Simulation summary

Formula & Symmetry & Case & Functional & Result \\
\hline
orthorhombic Ca$_{2}$Rh$_{3}$Ga$_{5}$ & Ibam, #72 & (101)-oriented surface, slab: large & r2SCAN & adsorption energy of H by r2SCAN -0.36 eV; adsorption energy of S by r2SCAN -1.557 eV; adsorption energy of H less that of S by r2SCAN 1.20 eV \\
tetragonal Mg$_{2}$TiO$_{4}$ & I4/mmm, #139 & - & HSE06 & calculated band gap 3.1 eV \\
hexagonal EuGaGe & P6$_{3}$/mmc, #194 & - & r2SCAN & bulk modulus 56 GPa \\
orthorhombic AgMoO$_{2}$(AsO$_{4}$) & Pnma, #62 & - & r2SCAN & shear modulus 24 GPa; Young's modulus 64 GPa \\
monoclinic Sc$_{7}$Ru$_{8}$Zn$_{16}$ & Pm, #6 & - & a learned potential, on a structure that the potential relaxed and DFT didn't & volume by a learned potential, on a structure that it relaxed and DFT didn't 15.21 Å³ per atom; formation energy by a learned potential, on a structure that it relaxed and DFT didn't -0.315 eV per atom; energy above rivals by a learned potential, on a structure that it relaxed and DFT didn't 65 meV per atom \\
Ca3As2 & R-3c & (11-26) surface & r2SCAN & surface energy 0.7 J/m² \\
orthorhombic K$_{2}$MgTe$_{2}$ & Ibam, #72 & - & QSGW with the vertex & band gap by QSGW with the vertex 4.34 eV; least direct gap by QSGW with the vertex 4.44 eV \\
Li4Sn3O8 & P4132 & - & DD-RSH-CAM with spin-orbit coupling & calculated excess of the least direct gap over the band gap by DD-RSH-CAM 0.00 eV \\